Relaxed structures from a DFT study of InMe3 adsorbed on bare IrO2(110)

They can include metastable forms and reference structures, such as a clean host or a free molecule. Learned potentials proposed many of the starting structures, and made any amorphous part.

A slab (C3H9InIr36O72), relaxed in r2SCAN+rVV10 with the first 36 atoms held:
121
Lattice="11.395 0 0 -4.3741 10.5221 0 0 0 30" pbc="T T F"
O 0 0 5
O 8.767 1.754 5
O 6.139 3.507 5
O 3.51 5.261 5
O 0.882 7.015 5
O -1.746 8.768 5
O 2.398 0.747 6.21
Ir 4.383 0.877 6.21
Ir 10.081 0.877 6.21
O 6.369 1.006 6.21
O -0.23 2.501 6.21
Ir 1.755 2.631 6.21
Ir 7.453 2.631 6.21
O 3.741 2.76 6.21
O 8.537 4.255 6.21
Ir -0.873 4.384 6.21
Ir 4.824 4.384 6.21
O 1.113 4.513 6.21
O 5.908 6.008 6.21
Ir 2.196 6.138 6.21
Ir 7.894 6.138 6.21
O -1.516 6.267 6.21
O 3.28 7.762 6.21
Ir -0.432 7.891 6.21
Ir 5.266 7.891 6.21
O 7.251 8.021 6.21
O 0.652 9.516 6.21
Ir -3.06 9.645 6.21
Ir 2.638 9.645 6.21
O 4.623 9.774 6.21
O 0 0 7.419
O 8.767 1.754 7.419
O 6.139 3.507 7.419
O 3.51 5.261 7.419
O 0.882 7.015 7.419
O -1.746 8.768 7.419
O 4.325 0.799 8.13
O 1.713 2.567 8.124
O -0.915 4.322 8.124
O 7.844 6.053 8.13
O 5.167 7.743 8.125
O 2.538 9.498 8.125
O 6.763 1.599 9.315
Ir 3.029 1.741 9.348
O 4.129 3.353 9.334
Ir 0.42 3.476 9.343
O 1.503 5.098 9.332
Ir 9.212 5.219 9.348
O -1.117 6.854 9.335
Ir 6.562 6.986 9.337
O 7.647 8.612 9.315
Ir 3.933 8.74 9.342
O 5.017 10.366 9.317
Ir 1.303 10.495 9.337
O 1.966 0.104 9.382
Ir 8.746 1.728 9.362
O -0.662 1.854 9.371
Ir 6.123 3.479 9.37
O 8.108 3.609 9.382
Ir 3.491 5.233 9.375
O 5.478 5.363 9.411
Ir 0.864 6.986 9.375
O 2.848 7.115 9.414
Ir -1.766 8.743 9.37
O 0.221 8.871 9.411
Ir 7.005 10.493 9.362
O 4.399 0.921 10.551
O 1.706 2.603 10.559
O -0.879 4.328 10.559
O 7.928 6.169 10.551
O 5.329 7.977 10.553
O 2.692 9.737 10.553
O 8.721 1.718 11.315
O 6.121 3.463 11.33
O 3.472 5.205 11.331
O 0.846 6.957 11.331
O -1.78 8.735 11.33
O 7.006 10.466 11.315
Ir 4.363 0.839 12.46
Ir 10.009 0.769 12.474
O 3.736 2.722 12.524
Ir 7.867 6.105 12.46
O -1.548 6.248 12.524
O 3.238 7.699 12.524
Ir 5.226 7.828 12.465
Ir 2.594 9.584 12.464
O 4.567 9.691 12.543
O 2.389 0.709 12.578
O 6.344 0.964 12.599
Ir 7.418 2.61 12.57
O 8.504 4.232 12.577
Ir 4.8 4.341 12.556
O 5.887 5.963 12.563
Ir 2.154 6.075 12.566
Ir -0.462 7.852 12.556
O 7.222 7.982 12.599
O 0.618 9.478 12.563
Ir -3.065 9.606 12.57
Ir 1.761 2.593 12.657
Ir -0.909 4.375 12.657
O 1.08 4.464 12.659
O -0.271 2.44 12.843
O 6.107 3.465 13.737
O 3.503 5.237 13.727
O 0.864 6.999 13.727
O -1.773 8.723 13.737
O 8.769 1.649 13.799
O 6.923 10.483 13.799
C 2.023 2.526 14.7
C -1.074 4.59 14.7
In 10.644 1.718 14.943
H 3.077 2.737 14.907
H -1.277 5.646 14.907
H 1.823 1.521 15.102
H 9.467 4.023 15.098
H 1.464 3.288 15.249
H -0.157 4.361 15.25
C -0.733 1.762 17.064
H -0.278 0.842 17.425
H 9.636 1.844 17.414
H -0.153 2.624 17.384

A slab (C3H9InIr36O72), relaxed in r2SCAN+rVV10 with the first 36 atoms held:
121
Lattice="11.395 0 0 -4.3741 10.5221 0 0 0 30" pbc="T T F"
O 0 0 5
O 8.767 1.754 5
O 6.139 3.507 5
O 3.51 5.261 5
O 0.882 7.015 5
O -1.746 8.768 5
O 2.398 0.747 6.21
Ir 4.383 0.877 6.21
Ir 10.081 0.877 6.21
O 6.369 1.006 6.21
O -0.23 2.501 6.21
Ir 1.755 2.631 6.21
Ir 7.453 2.631 6.21
O 3.741 2.76 6.21
O 8.537 4.255 6.21
Ir -0.873 4.384 6.21
Ir 4.824 4.384 6.21
O 1.113 4.513 6.21
O 5.908 6.008 6.21
Ir 2.196 6.138 6.21
Ir 7.894 6.138 6.21
O -1.516 6.267 6.21
O 3.28 7.762 6.21
Ir -0.432 7.891 6.21
Ir 5.266 7.891 6.21
O 7.251 8.021 6.21
O 0.652 9.516 6.21
Ir -3.06 9.645 6.21
Ir 2.638 9.645 6.21
O 4.623 9.774 6.21
O 0 0 7.419
O 8.767 1.754 7.419
O 6.139 3.507 7.419
O 3.51 5.261 7.419
O 0.882 7.015 7.419
O -1.746 8.768 7.419
O 4.342 0.814 8.124
O 1.713 2.567 8.124
O -0.922 4.3 8.13
O 7.795 5.989 8.125
O 5.166 7.743 8.125
O 2.578 9.567 8.13
O 6.757 1.599 9.334
Ir 3.048 1.722 9.343
O 4.131 3.344 9.332
Ir 0.445 3.465 9.348
O 1.511 5.1 9.335
Ir 9.19 5.231 9.337
O -1.12 6.858 9.315
Ir 6.561 6.986 9.342
O 7.645 8.611 9.317
Ir 3.931 8.741 9.337
O 5.016 10.367 9.314
Ir 1.283 10.509 9.348
O 1.966 0.1 9.371
Ir 8.751 1.725 9.37
O -0.659 1.855 9.382
Ir 6.119 3.479 9.375
O 8.106 3.609 9.411
Ir 3.492 5.232 9.375
O 5.476 5.361 9.414
Ir 0.862 6.989 9.37
O 2.849 7.116 9.411
Ir -1.762 8.739 9.362
O 0.22 8.872 9.382
Ir 7 10.495 9.361
O 4.333 0.85 10.559
O 1.749 2.575 10.559
O -0.839 4.415 10.551
O 7.957 6.223 10.553
O 5.32 7.982 10.553
O 2.653 9.688 10.55
O 8.749 1.709 11.33
O 6.1 3.451 11.331
O 3.473 5.203 11.331
O 0.848 6.981 11.331
O -1.761 8.711 11.315
O 6.974 10.486 11.314
O 6.364 0.968 12.522
Ir -0.9 4.351 12.46
O 1.08 4.494 12.526
O 5.866 5.945 12.524
Ir 7.854 6.074 12.464
Ir 5.222 7.83 12.464
O 7.195 7.937 12.543
Ir -3.132 9.537 12.474
Ir 2.617 9.607 12.459
Ir 10.046 0.856 12.569
O -0.263 2.478 12.576
Ir 7.428 2.587 12.556
O 8.515 4.208 12.563
Ir 4.782 4.321 12.566
Ir 2.166 6.098 12.557
O -1.545 6.228 12.599
O 3.246 7.724 12.563
Ir -0.437 7.852 12.57
O 0.643 9.477 12.578
O 4.598 9.732 12.598
Ir 4.389 0.839 12.657
Ir 1.719 2.62 12.657
O 3.708 2.71 12.659
O 2.357 0.685 12.843
O 8.735 1.711 13.737
O 6.131 3.483 13.726
O 3.492 5.245 13.727
O 0.855 6.969 13.737
O -1.844 8.73 13.799
O 7.022 10.417 13.799
C 4.655 0.772 14.7
C 1.556 2.831 14.7
H 5.717 0.947 14.901
H 1.39 3.892 14.913
In -2.503 10.489 14.943
H 0.683 2.29 15.092
H 0.052 10.298 15.108
H 4.124 1.555 15.246
H 2.462 2.568 15.253
C 1.901 0.006 17.064
H 0.881 0.132 17.421
H 2.52 0.842 17.382
H -2.056 9.589 17.421

A slab (C3H9InIr36O72), relaxed in r2SCAN+rVV10 with the first 36 atoms held:
121
Lattice="11.395 0 0 -4.3741 10.5221 0 0 0 30" pbc="T T F"
O 0 0 5
O 8.767 1.754 5
O 6.139 3.507 5
O 3.51 5.261 5
O 0.882 7.015 5
O -1.746 8.768 5
O 2.398 0.747 6.21
Ir 4.383 0.877 6.21
Ir 10.081 0.877 6.21
O 6.369 1.006 6.21
O -0.23 2.501 6.21
Ir 1.755 2.631 6.21
Ir 7.453 2.631 6.21
O 3.741 2.76 6.21
O 8.537 4.255 6.21
Ir -0.873 4.384 6.21
Ir 4.824 4.384 6.21
O 1.113 4.513 6.21
O 5.908 6.008 6.21
Ir 2.196 6.138 6.21
Ir 7.894 6.138 6.21
O -1.516 6.267 6.21
O 3.28 7.762 6.21
Ir -0.432 7.891 6.21
Ir 5.266 7.891 6.21
O 7.251 8.021 6.21
O 0.652 9.516 6.21
Ir -3.06 9.645 6.21
Ir 2.638 9.645 6.21
O 4.623 9.774 6.21
O 0 0 7.419
O 8.767 1.754 7.419
O 6.139 3.507 7.419
O 3.51 5.261 7.419
O 0.882 7.015 7.419
O -1.746 8.768 7.419
O 4.251 0.677 8.127
O 1.669 2.49 8.128
O -0.96 4.245 8.116
O 7.805 6.008 8.119
O 5.164 7.749 8.125
O 2.503 9.452 8.125
O 6.742 1.569 9.285
Ir 3.034 1.695 9.344
O 4.119 3.32 9.29
Ir 0.391 3.458 9.335
O 1.481 5.075 9.288
Ir 9.172 5.205 9.331
O -1.144 6.824 9.291
Ir 6.556 6.952 9.334
O 7.63 8.579 9.293
Ir 3.911 8.713 9.338
O 4.998 10.337 9.285
Ir 1.284 10.466 9.346
O 1.949 0.07 9.445
Ir 8.727 1.695 9.36
O -0.68 1.824 9.413
Ir 6.101 3.449 9.368
O 8.086 3.581 9.399
Ir 3.471 5.2 9.365
O 5.459 5.334 9.416
Ir 0.839 6.956 9.368
O 2.827 7.086 9.44
Ir -1.785 8.708 9.383
Ir 6.985 10.46 9.366
O 0.199 8.84 9.453
O -0.902 4.349 10.53
O 7.905 6.145 10.534
O 5.323 7.96 10.545
O 4.434 0.957 10.565
O 1.791 2.704 10.555
O 2.7 9.734 10.558
O 8.674 1.606 11.313
O 6.051 3.372 11.331
O 3.409 5.111 11.316
O 0.781 6.856 11.324
O 6.923 10.383 11.323
O -1.845 8.624 11.356
Ir 5.169 7.748 12.449
O 2.292 0.613 12.549
Ir 4.279 0.726 12.473
O -0.321 2.361 12.536
Ir 1.657 2.489 12.463
Ir 7.374 2.47 12.54
O 8.459 4.09 12.531
Ir 4.714 4.253 12.543
O 5.794 5.87 12.506
O 3.187 7.623 12.512
O 0.562 9.365 12.54
Ir 2.537 9.5 12.463
Ir 9.982 0.739 12.553
O 6.268 0.865 12.604
O 3.644 2.619 12.613
Ir -0.959 4.244 12.616
O 1.021 4.374 12.609
Ir 2.106 5.988 12.554
Ir 7.793 5.982 12.615
Ir -0.496 7.716 12.557
Ir -3.196 9.522 12.558
O 4.531 9.63 12.595
O -1.611 6.118 12.661
O 7.148 7.876 12.658
O 8.666 1.595 13.721
O 3.439 5.156 13.725
O 0.831 6.893 13.732
O 6.92 10.414 13.734
O 6.086 3.419 13.794
O -1.768 8.732 13.804
C -1.001 4.159 14.665
In 7.265 4.886 14.917
H 9.659 3.414 14.995
H -0.024 3.847 15.048
H -1.21 5.151 15.08
H -2.623 7.472 15.216
C -2.003 8.373 15.157
H -1.039 8.184 15.634
H -2.517 9.201 15.648
H 7.38 3.185 16.959
C 7.125 4.245 16.952
H 6.098 4.377 17.287
H 7.807 4.801 17.591

A slab (C3H9InIr36O72), relaxed in r2SCAN+rVV10 with the first 36 atoms held:
121
Lattice="11.395 0 0 -4.3741 10.5221 0 0 0 30" pbc="T T F"
O 0 0 5
O 8.767 1.754 5
O 6.139 3.507 5
O 3.51 5.261 5
O 0.882 7.015 5
O -1.746 8.768 5
O 2.398 0.747 6.21
Ir 4.383 0.877 6.21
Ir 10.081 0.877 6.21
O 6.369 1.006 6.21
O -0.23 2.501 6.21
Ir 1.755 2.631 6.21
Ir 7.453 2.631 6.21
O 3.741 2.76 6.21
O 8.537 4.255 6.21
Ir -0.873 4.384 6.21
Ir 4.824 4.384 6.21
O 1.113 4.513 6.21
O 5.908 6.008 6.21
Ir 2.196 6.138 6.21
Ir 7.894 6.138 6.21
O -1.516 6.267 6.21
O 3.28 7.762 6.21
Ir -0.432 7.891 6.21
Ir 5.266 7.891 6.21
O 7.251 8.021 6.21
O 0.652 9.516 6.21
Ir -3.06 9.645 6.21
Ir 2.638 9.645 6.21
O 4.623 9.774 6.21
O 0 0 7.419
O 8.767 1.754 7.419
O 6.139 3.507 7.419
O 3.51 5.261 7.419
O 0.882 7.015 7.419
O -1.746 8.768 7.419
O 4.249 0.67 8.113
O 1.666 2.49 8.129
O -0.997 4.182 8.123
O 7.772 5.968 8.125
O 5.128 7.7 8.125
O 2.562 9.527 8.131
O 6.735 1.566 9.29
Ir 3.048 1.683 9.339
O 4.123 3.31 9.289
Ir 0.405 3.447 9.34
O 1.491 5.073 9.295
Ir 9.171 5.211 9.335
O -1.133 6.829 9.279
Ir 6.542 6.962 9.344
O 7.62 8.587 9.282
Ir 3.908 8.705 9.345
O 4.998 10.328 9.296
Ir 1.268 10.472 9.339
O 1.948 0.069 9.418
Ir 8.726 1.691 9.373
O -0.682 1.825 9.433
Ir 6.104 3.446 9.37
O 8.087 3.582 9.446
Ir 3.476 5.197 9.373
O 5.466 5.328 9.437
Ir 0.846 6.955 9.369
O 2.827 7.082 9.428
Ir -1.783 8.707 9.37
O 0.202 8.836 9.416
Ir 6.983 10.465 9.359
O 4.352 0.822 10.54
O 8.002 6.298 10.525
O 1.82 2.697 10.561
O -0.823 4.454 10.551
O 5.223 7.857 10.573
O 2.669 9.713 10.563
O 8.674 1.605 11.322
O 6.054 3.345 11.325
O 3.429 5.113 11.326
O 0.816 6.889 11.33
O -1.807 8.638 11.335
O 6.944 10.41 11.301
O 7.18 7.869 12.447
Ir 9.984 0.725 12.54
O -0.306 2.34 12.531
Ir 1.682 2.46 12.469
Ir -0.948 4.207 12.457
O 5.846 5.821 12.488
Ir 7.813 5.926 12.459
Ir 5.206 7.726 12.51
Ir -3.159 9.512 12.517
Ir 2.544 9.475 12.469
O 2.314 0.589 12.569
Ir 4.297 0.707 12.642
O 6.274 0.833 12.617
Ir 7.356 2.454 12.564
O 3.663 2.593 12.619
O 8.455 4.085 12.58
Ir 4.736 4.216 12.554
O 1.04 4.346 12.581
Ir 2.118 5.977 12.561
O -1.587 6.085 12.561
O 3.192 7.608 12.565
Ir -0.511 7.71 12.566
O 0.562 9.343 12.585
O 4.533 9.618 12.582
O 8.699 1.61 13.722
O 6.077 3.389 13.728
O 3.45 5.128 13.724
O 0.792 6.829 13.734
O 6.942 10.385 13.7
O -1.951 8.524 13.788
H 5.494 7.02 14.368
H 6.012 8.836 14.636
C 4.282 0.684 14.69
H 4.876 1.527 15.047
In 8.138 7.203 14.968
C 6.008 7.803 14.995
H 3.254 0.771 15.051
H 0.329 10.265 15.052
H -0.839 6.211 15.533
H 5.454 7.749 15.933
H 9.315 4.996 15.988
C -1.794 6.047 16.034
H -1.735 6.36 17.076

A slab (C3H9InIr36O72), relaxed in r2SCAN+rVV10 with the first 36 atoms held:
121
Lattice="11.395 0 0 -4.3741 10.5221 0 0 0 30" pbc="T T F"
O 0 0 5
O 8.767 1.754 5
O 6.139 3.507 5
O 3.51 5.261 5
O 0.882 7.015 5
O -1.746 8.768 5
O 2.398 0.747 6.21
Ir 4.383 0.877 6.21
Ir 10.081 0.877 6.21
O 6.369 1.006 6.21
O -0.23 2.501 6.21
Ir 1.755 2.631 6.21
Ir 7.453 2.631 6.21
O 3.741 2.76 6.21
O 8.537 4.255 6.21
Ir -0.873 4.384 6.21
Ir 4.824 4.384 6.21
O 1.113 4.513 6.21
O 5.908 6.008 6.21
Ir 2.196 6.138 6.21
Ir 7.894 6.138 6.21
O -1.516 6.267 6.21
O 3.28 7.762 6.21
Ir -0.432 7.891 6.21
Ir 5.266 7.891 6.21
O 7.251 8.021 6.21
O 0.652 9.516 6.21
Ir -3.06 9.645 6.21
Ir 2.638 9.645 6.21
O 4.623 9.774 6.21
O 0 0 7.419
O 8.767 1.754 7.419
O 6.139 3.507 7.419
O 3.51 5.261 7.419
O 0.882 7.015 7.419
O -1.746 8.768 7.419
O 4.303 0.761 8.131
O 1.631 2.428 8.125
O -0.983 4.206 8.125
O 7.754 5.944 8.122
O 5.17 7.755 8.129
O 2.498 9.441 8.113
O 6.745 1.558 9.289
Ir 3.027 1.688 9.345
O 4.108 3.318 9.295
Ir 0.407 3.451 9.344
O 1.494 5.07 9.281
Ir 9.176 5.207 9.335
O -1.144 6.835 9.278
Ir 6.538 6.957 9.339
O 7.622 8.584 9.294
Ir 3.894 8.721 9.338
O 4.984 10.338 9.289
Ir 1.298 10.45 9.338
O 1.944 0.067 9.428
Ir 8.723 1.697 9.37
O -0.689 1.83 9.438
Ir 6.097 3.444 9.373
O 8.088 3.581 9.447
Ir 3.472 5.203 9.359
O 5.457 5.33 9.433
Ir 0.839 6.956 9.37
O 2.826 7.085 9.418
Ir -1.787 8.711 9.369
O 0.197 8.839 9.417
Ir 6.975 10.465 9.373
O -0.766 4.546 10.525
O 2.599 9.595 10.539
O 4.434 0.931 10.563
O 1.739 2.577 10.574
O 7.939 6.21 10.55
O 5.302 7.976 10.561
O 8.649 1.611 11.325
O 6.037 3.362 11.322
O 3.436 5.145 11.301
O 0.785 6.906 11.335
O -1.837 8.657 11.33
O 6.915 10.388 11.326
O 1 4.387 12.447
Ir 4.261 0.723 12.469
O -0.38 2.368 12.488
Ir 1.625 2.51 12.511
Ir -1.038 4.225 12.457
Ir 4.721 4.234 12.54
O 5.788 5.874 12.531
Ir 2.111 5.993 12.517
Ir 7.759 5.998 12.457
Ir 5.136 7.756 12.469
O 2.289 0.605 12.564
Ir 9.959 0.728 12.554
O 6.245 0.85 12.617
Ir 7.326 2.471 12.564
O 3.63 2.614 12.583
O 8.41 4.112 12.579
O -1.657 6.128 12.56
O 3.165 7.622 12.568
Ir -0.57 7.746 12.566
O 7.124 7.887 12.581
O 0.526 9.364 12.584
Ir -3.179 9.509 12.561
Ir 2.513 9.498 12.642
O 4.498 9.636 12.619
O 8.68 1.649 13.728
O 6.032 3.388 13.721
O 3.414 5.133 13.7
O -1.883 8.61 13.734
O 6.92 10.413 13.724
O 0.735 6.729 13.788
H 0.861 2.508 14.368
H 2.339 3.684 14.634
C 2.498 9.471 14.689
C 1.389 3.28 14.995
In 0.014 5.015 14.966
H 3.002 8.57 15.049
H 3.021 10.359 15.049
H 1.467 9.465 15.052
H -1.837 6.861 15.529
H 1.554 2.749 15.933
H 8.909 5.242 15.955
C -1.627 5.911 16.021
H -1.376 6.072 17.069

A slab (C3H9InIr36O72), relaxed in r2SCAN+rVV10 with the first 36 atoms held:
121
Lattice="11.395 0 0 -4.3741 10.5221 0 0 0 30" pbc="T T F"
O 0 0 5
O 8.767 1.754 5
O 6.139 3.507 5
O 3.51 5.261 5
O 0.882 7.015 5
O -1.746 8.768 5
O 2.398 0.747 6.21
Ir 4.383 0.877 6.21
Ir 10.081 0.877 6.21
O 6.369 1.006 6.21
O -0.23 2.501 6.21
Ir 1.755 2.631 6.21
Ir 7.453 2.631 6.21
O 3.741 2.76 6.21
O 8.537 4.255 6.21
Ir -0.873 4.384 6.21
Ir 4.824 4.384 6.21
O 1.113 4.513 6.21
O 5.908 6.008 6.21
Ir 2.196 6.138 6.21
Ir 7.894 6.138 6.21
O -1.516 6.267 6.21
O 3.28 7.762 6.21
Ir -0.432 7.891 6.21
Ir 5.266 7.891 6.21
O 7.251 8.021 6.21
O 0.652 9.516 6.21
Ir -3.06 9.645 6.21
Ir 2.638 9.645 6.21
O 4.623 9.774 6.21
O 0 0 7.419
O 8.767 1.754 7.419
O 6.139 3.507 7.419
O 3.51 5.261 7.419
O 0.882 7.015 7.419
O -1.746 8.768 7.419
O 4.477 1.027 8.124
O 1.881 2.83 8.126
O -0.739 4.583 8.128
O 7.992 6.271 8.128
O 5.364 8.03 8.116
O 2.724 9.777 8.12
Ir 5.746 0.047 9.333
O 2.022 0.185 9.284
Ir 3.104 1.812 9.337
O -0.606 1.94 9.287
Ir 0.477 3.565 9.347
O 8.165 3.69 9.292
Ir -2.146 5.316 9.345
O 5.531 5.452 9.287
Ir 6.606 7.079 9.334
O 2.909 7.205 9.29
Ir 3.991 8.823 9.331
O 0.282 8.952 9.292
Ir 0.039 0.059 9.361
O 6.819 1.68 9.416
Ir 8.806 1.811 9.369
O 4.191 3.437 9.44
Ir 6.179 3.567 9.366
Ir 3.547 5.323 9.367
O -1.062 6.941 9.445
Ir 0.923 7.074 9.382
O 7.704 8.695 9.413
Ir -1.703 8.825 9.365
O 5.072 10.449 9.399
O 1.563 5.191 9.453
O 4.342 0.798 10.544
O 5.287 7.931 10.529
O 2.636 9.633 10.534
O 1.695 2.538 10.558
O -0.931 4.302 10.569
O 7.839 6.073 10.554
O 0.098 0.14 11.315
O 8.857 1.883 11.333
O 6.237 3.655 11.317
O 3.616 5.411 11.323
O -1.659 8.907 11.321
O 0.981 7.164 11.354
Ir 4.475 1.018 12.449
Ir 10.195 1.006 12.543
O 6.451 1.16 12.506
Ir 1.848 2.776 12.463
Ir 7.529 2.777 12.546
O 3.831 2.896 12.513
Ir -0.775 4.535 12.482
O 1.219 4.657 12.533
Ir 7.986 6.279 12.462
O -1.431 6.419 12.54
O 7.345 8.154 12.537
O 4.742 9.904 12.53
O 2.492 0.885 12.595
O -0.14 2.645 12.61
O 8.627 4.395 12.619
Ir 4.925 4.52 12.555
O 6.001 6.142 12.609
Ir 2.335 6.268 12.555
Ir 5.362 8.021 12.614
Ir -0.367 8.067 12.556
O 0.743 9.667 12.65
Ir -2.973 9.784 12.554
Ir 2.738 9.79 12.612
O 3.384 7.904 12.657
O 0.105 0.149 13.722
O 6.206 3.609 13.727
O 3.604 5.358 13.734
O -1.682 8.904 13.735
O 8.819 1.821 13.795
O 0.996 7.184 13.836
H -0.064 5.587 14.677
C 5.42 8.09 14.664
In 7.902 0.16 14.923
C 0.528 6.48 14.967
H 6.101 7.324 15.046
H 5.805 9.062 14.997
H 4.426 7.881 15.075
H 1.385 6.14 15.552
H -0.117 7.138 15.551
C 8.451 0.565 16.948
H 9.518 0.791 16.94
H 7.895 1.437 17.291
H 3.876 10.235 17.593

A slab (C3H9InIr36O72), relaxed in rev-vdW-DF2 with the first 36 atoms held:
121
Lattice="11.4679 0 0 -4.4021 10.5894 0 0 0 30.192" pbc="T T F"
O 0 0 5.032
O 8.823 1.765 5.032
O 6.178 3.529 5.032
O 3.533 5.295 5.032
O 0.888 7.06 5.032
O -1.757 8.824 5.032
O 2.413 0.752 6.25
Ir 4.411 0.883 6.25
Ir 10.146 0.883 6.25
O 6.41 1.012 6.25
O -0.232 2.517 6.25
Ir 1.766 2.648 6.25
Ir 7.501 2.648 6.25
O 3.765 2.778 6.25
O 8.592 4.282 6.25
Ir -0.879 4.412 6.25
Ir 4.855 4.412 6.25
O 1.12 4.542 6.25
O 5.946 6.046 6.25
Ir 2.21 6.177 6.25
Ir 7.944 6.177 6.25
O -1.526 6.307 6.25
O 3.301 7.812 6.25
Ir -0.435 7.941 6.25
Ir 5.3 7.941 6.25
O 7.297 8.072 6.25
O 0.656 9.577 6.25
Ir -3.08 9.707 6.25
Ir 2.655 9.707 6.25
O 4.653 9.837 6.25
O 0 0 7.467
O 8.823 1.765 7.467
O 6.178 3.529 7.467
O 3.533 5.295 7.467
O 0.888 7.06 7.467
O -1.757 8.824 7.467
O 4.545 1.092 8.19
O 1.919 2.886 8.191
O -0.72 4.649 8.193
O 8.085 6.379 8.194
O 5.446 8.153 8.182
O 2.794 9.915 8.187
O 2.049 0.208 9.33
O -0.597 1.974 9.332
O 8.23 3.737 9.335
O 5.58 5.51 9.331
O 2.942 7.274 9.332
O 0.299 9.031 9.334
Ir 0.053 0.081 9.424
Ir 5.794 0.071 9.4
Ir 3.138 1.846 9.405
Ir 8.876 1.844 9.432
Ir 0.495 3.61 9.413
Ir 6.232 3.612 9.429
Ir -2.145 5.373 9.412
Ir 3.584 5.379 9.43
Ir 0.943 7.141 9.445
Ir 6.665 7.144 9.402
Ir -1.7 8.903 9.428
Ir 4.03 8.9 9.398
O 6.877 1.715 9.502
O 4.232 3.482 9.527
O 1.587 5.247 9.537
O -1.054 7.008 9.532
O 7.769 8.775 9.502
O 5.121 10.54 9.485
O 4.368 0.809 10.615
O 1.715 2.572 10.631
O -0.927 4.343 10.637
O 7.9 6.12 10.626
O 5.331 7.992 10.606
O 2.66 9.711 10.61
O 0.123 0.178 11.394
O 8.936 1.933 11.409
O 6.298 3.716 11.396
O 3.655 5.475 11.402
O 1.007 7.24 11.43
O -1.647 8.995 11.402
Ir 4.524 1.068 12.545
Ir 10.282 1.051 12.629
O 6.509 1.208 12.601
Ir 1.881 2.835 12.564
Ir 7.604 2.836 12.632
O 3.873 2.95 12.633
Ir -0.758 4.601 12.576
Ir 4.979 4.588 12.643
Ir 2.372 6.346 12.642
Ir 8.066 6.357 12.561
Ir -0.343 8.157 12.643
O 7.419 8.239 12.64
Ir -2.966 9.887 12.641
O 4.795 10.003 12.61
O 2.533 0.936 12.7
O -0.118 2.703 12.714
O 8.71 4.464 12.724
O 1.244 4.722 12.656
O 6.07 6.223 12.708
O -1.414 6.492 12.662
O 3.435 7.995 12.737
Ir 5.424 8.111 12.701
O 0.773 9.775 12.738
Ir 2.78 9.893 12.689
O 0.128 0.187 13.815
O 6.271 3.674 13.821
O 3.657 5.44 13.828
O -1.664 9.008 13.83
O 8.896 1.867 13.882
O 1.048 7.3 13.92
C 5.482 8.179 14.763
H 0.027 5.765 14.93
In 7.883 0.223 15.039
C 0.632 6.675 15.13
H 6.209 7.441 15.139
H 5.823 9.177 15.095
H 4.493 7.92 15.175
H 1.528 6.383 15.698
H 0.018 7.389 15.698
C 8.313 0.749 17.084
H 9.402 0.863 17.157
H 7.821 1.707 17.288
H 3.555 10.565 17.773

A slab (C3H9InIr36O72), relaxed in vdW-DF2 with the first 36 atoms held:
121
Lattice="11.7722 0 0 -4.5189 10.8703 0 0 0 30.993" pbc="T T F"
O 0 0 5.166
O 9.057 1.812 5.166
O 6.342 3.623 5.166
O 3.626 5.435 5.166
O 0.911 7.247 5.166
O -1.804 9.058 5.166
O 2.477 0.772 6.416
Ir 4.528 0.906 6.416
Ir 10.415 0.906 6.416
O 6.58 1.039 6.416
O -0.238 2.584 6.416
Ir 1.813 2.718 6.416
Ir 7.7 2.718 6.416
O 3.865 2.851 6.416
O 8.82 4.396 6.416
Ir -0.902 4.529 6.416
Ir 4.984 4.529 6.416
O 1.15 4.662 6.416
O 6.104 6.207 6.416
Ir 2.269 6.341 6.416
Ir 8.155 6.341 6.416
O -1.566 6.474 6.416
O 3.389 8.019 6.416
Ir -0.446 8.152 6.416
Ir 5.44 8.152 6.416
O 7.491 8.287 6.416
O 0.674 9.831 6.416
Ir -3.161 9.964 6.416
Ir 2.725 9.964 6.416
O 4.776 10.098 6.416
O 0 0 7.665
O 9.057 1.812 7.665
O 6.342 3.623 7.665
O 3.626 5.435 7.665
O 0.911 7.247 7.665
O -1.804 9.058 7.665
O 4.632 1.069 8.413
O 1.938 2.913 8.415
O -0.771 4.724 8.417
O 8.266 6.499 8.418
O 5.557 8.318 8.404
O 2.833 10.127 8.41
O 2.088 0.189 9.609
O -0.628 2.003 9.611
O 8.433 3.812 9.614
O 5.711 5.631 9.609
O 3.003 7.441 9.611
O 0.291 9.245 9.615
Ir 5.935 0.044 9.66
Ir 0.037 0.056 9.68
O 7.043 1.731 9.739
Ir 3.205 1.868 9.663
Ir 9.094 1.867 9.689
Ir 0.491 3.679 9.671
Ir 6.38 3.681 9.684
Ir -2.221 5.49 9.669
Ir 3.66 5.494 9.685
Ir 0.95 7.304 9.704
Ir 6.819 7.31 9.661
O 7.955 8.98 9.738
Ir -1.763 9.112 9.684
Ir 4.12 9.108 9.659
O 5.238 10.791 9.722
O 4.326 3.545 9.761
O 1.61 5.358 9.772
O -1.101 7.167 9.767
O 4.488 0.832 10.91
O 1.762 2.64 10.927
O -0.949 4.463 10.931
O 8.108 6.284 10.922
O 5.458 8.186 10.893
O 2.725 9.953 10.9
O 0.089 0.127 11.705
O 9.138 1.93 11.723
O 6.428 3.757 11.706
O 3.711 5.559 11.715
O 0.996 7.375 11.749
O -1.729 9.175 11.715
Ir 4.601 1.033 12.897
Ir 1.89 2.847 12.92
Ir -0.821 4.657 12.928
Ir 8.24 6.462 12.913
Ir 10.516 1.016 12.983
O 6.64 1.179 12.964
Ir 7.763 2.851 12.982
O 3.935 2.966 13
Ir 5.071 4.646 12.997
O 1.236 4.785 13.031
Ir 2.398 6.45 12.997
O -1.492 6.601 13.035
Ir -0.396 8.314 12.999
O 7.576 8.395 13.008
Ir -3.087 10.086 12.997
O 4.884 10.204 12.984
O 2.558 0.898 13.058
O -0.162 2.711 13.072
O 8.901 4.52 13.079
O 6.191 6.323 13.058
O 3.489 8.143 13.096
Ir 5.53 8.261 13.069
O 0.749 9.974 13.095
Ir 2.812 10.092 13.051
O 0.087 0.125 14.194
O 6.401 3.712 14.198
O 3.719 5.525 14.206
O -1.748 9.189 14.208
O 9.087 1.852 14.27
O 1.044 7.445 14.307
C 5.595 8.291 15.181
In 8.034 0.206 15.467
H 0.07 5.974 15.464
H 6.296 7.527 15.525
H 5.954 9.269 15.515
C 0.671 6.882 15.588
H 4.604 8.06 15.577
H 1.587 6.637 16.129
H 0.088 7.63 16.129
C 8.516 0.739 17.562
H 9.602 0.718 17.631
H 8.139 1.747 17.725
H 8.062 0.029 18.246
